Calculated properties

Within vdW-DF-cx, Mg2CuAuF6 [Fm-3m] (remark: doubtful: it includes the strain energy of another functional's geometry) is found to have a MgAuF3–MgCuF3 mixing energy (Pm-3m endmembers as reference) of 1.518 meV atom⁻¹.